Calculated properties

According to HSE, N on C's site next to O on C's site in 4H-SiC (P63mc) (in its lowest form at each charge) (remark: the pair may not be bound; its two charges lie on unlike sites or axes; not checked against measurements) has a charge-state transition level (+2/+1) referenced to the VBM of 1.69 eV, a ∂(ε(+2/+1) − E_VBM)/∂P of 11 meV/GPa and a d[EC − ε(+2/+1)]/dP of -9 meV/GPa.

According to HSE06 on r2SCAN+rVV10 geometries, non-polar orthorhombic (Pbcn) HfO2 with Nd on 6.25% of the cation sites and compensating vacancies on 1.56% of the O sites (stress-free, one quasi-random Hf30Nd2O63 cell) (remark: not checked against measurements; 4f levels left out) has a calculated bandgap (counting any defect levels) of 4.91 eV.

According to r2SCAN+rVV10 on rescaled PBEsol geometries, the (2 1 -1) free surface of MoSi2 (moly disilicide) (C11b structure, unreconstructed, vicinal to (110), second lowest-energy edge termination in PBEsol at midway chemical potentials, whose least coordinated atom is Si with 5 neighbours, with 1 more Si atom per period than the crystal and its terraces would have) (remark: not checked against measurements) has a surface formation energy (chemical potentials midway between the pure elements' limits) of 2.93 J m-2.

According to r2SCAN+rVV10, a free-standing (011) film of 7 cation layers cut from monoclinic (P21/c) ZrO2 (bare) (remark: not checked against measurements) has a surface stress component parallel to the 5.13 Å lattice vector (positive = tensile) of -0.39 N/m, a surface stress τ transverse to the 5.13 Å unit-cell edge (τ > 0 tensile) of 3.63 N/m and a surface shear stress magnitude along the 5.13 Å cell vector of 0.02 N/m.

According to PBEsol ΔSCF on r2SCAN geometries, Hf on Al's site in wurtzite AlN (P63mc) (charge +1, atom: N with 3 Al at 1.91 Å and 1 Hf at 2.05 Å, 2.0 Å from the defect) (remark: such values missed their lab check) has a N 1s core-level shift relative to the perfect crystal of 0.75 eV.

At the DD-RSH-CAM level, Na replacing Sc in monoclinic ordered Sc0.125Al0.875N (Cm, #8) (chemically ordered alloy) shows a charge-state transition level (-1/-2) referenced to the VBM of 2.74 eV and a charge-state transition level (-1/-2) under the CBM of 3.27 eV.

According to r2SCAN + transition-state theory, an O vacancy that has trapped two H in amorphous In–Ga–Zn oxide of composition In:Ga:Zn = 4:1:1 (avg. over sites) (remark: a learned potential made the glass; not checked against measurements; in r2SCAN it would probably ionise first at some sites) has a lg(k/s⁻¹) for the lowest-barrier H jump from metal to metal at 100 °C in charge state 0 of 1.8, a lg(k/s⁻¹) for the lowest-barrier H jump from metal to metal at 250 °C in charge state 0 of 5.0 and a lg(k/s⁻¹) for the lowest-barrier H jump from metal to metal at 400 °C in charge state 0 of 6.7.

According to optB88-vdW//rev-vdW-DF2, an adlayer of tmeda on Si-terminated NiSi2(111) (1.54 nm² cell, tmeda: tetramethylethylenediamine) (remark: not checked against measurements; lies above a mixture of thinner and denser layers in rev-vdW-DF2) has an integral adsorption energy per adsorbate at 2.0 nm⁻² (negative if bound) of -1.33 eV.

According to ωB97X-D3(BJ), gaseous AgCl(PMe3)⁻ (doublet, anion of: chloro(trimethylphosphine)silver) (remark: the ion is at best metastable) has a zero-point energy of 3.128 eV.

According to PBE0-D3(BJ), gaseous Ni(PMe3)2 has a Ni-P bond length (central atom to ligand) of 2.100 Å, an IAO charge on the central Ni of -0.28 e and a q_Bader(Ni), central atom of -0.17 e.

According to PBE0-D3(BJ)//ωB97X-D3(BJ), gaseous RhCl3 (name: rhodium trichloride) (remark: a ground state's spin is unsure) has a relative electronic energy of the triplet (singlet = 0) of -0.14 eV and an electronic energy of the quintet relative to the singlet of 0.16 eV.

At the rev-vdW-DF2 level, an adsorbate layer of CH3 on NbSi2(10-12) with Si termination (A = 1.53 nm²) (remark: the surface itself rearranges; at best metastable in rev-vdW-DF2; may be far too high, as forms that rebuild the surface were set aside) shows a work function at a coverage of 11.1 per nm² of 3.43 eV, a q_Bader per adsorbate (average, 11.1 nm⁻²) of -0.67 e, a work function at a coverage of 11.7 per nm² of 3.32 eV and a q_Bader per adsorbate (average, 11.7 nm⁻²) of -0.66 e.

According to r2SCAN-D4//ωB97X-D3(BJ), the gas-phase EI fragmentation pathway SF3 + e⁻ → SF2 + F⁺ + 2e⁻ (remark: not checked against measurements) has a reaction threshold energy from thermochemistry at 0 K of 20.40 eV.

At the r2SCAN+rVV10 level, SiF4 on Ir(111) with one fcc-hollow O per four surface Ir atoms in a (2×2) arrangement (coverage 0.98 × 10¹⁴ cm⁻², molecular state) shows a Bader net charge on the adsorbed molecule or its fragments of -0.02 e and a ΔWF on adsorption of -0.07 eV.

According to transition-state theory with Eckart tunneling on ωB97M-V//ωB97X-D3(BJ), the gas-phase ligand exchange Ru(EtCp)(dmpd) + Al(CH3)3 → Ru(EtCp)(CH3) + Al(dmpd)(CH3)2 (dmpd: 2,4-dimethylpentadienyl) (remark: not checked against measurements; in ωB97M-V at 300 °C it's limited by the products' separation, so only an upper bound) has a log10 k at 100 °C (high-pressure limit, k in cm³ molecule⁻¹ s⁻¹) of -43.8, a log10 k at 200 °C (high-pressure limit, k in cm³ molecule⁻¹ s⁻¹) of -36.0, a log10 k at 300 °C (high-pressure limit, k in cm³ molecule⁻¹ s⁻¹) of -30.8 and a log10 k at 400 °C (high-pressure limit, k in cm³ molecule⁻¹ s⁻¹) of -27.2.

At the PBE0-D3(BJ)/SMD//B3LYP-D4 level, the aqueous oxidation of the Ge-Ge bond of GeH(GeH3)(SiH3)-GeH3 (a cluster model of SiGe) by peracetic acid (one-step oxidation pathway at c_etchant = 1 M, model with 3 additional explicit H₂O) (remark: this method missed its lab check; B3LYP-D4 and ωB97M-V disagree, so the saddle may be misplaced; ωB97M-V's barriers for Ge and SiGe are far above those from measured etch rates) shows a Gibbs energy of activation at 25 °C taken as the largest increase from the reactants or any preceding minimum of 133.3 kJ mol⁻¹ and a log10(k_Eyring/s⁻¹) per bond at 25 °C with 1 mol/L etchant of -10.6.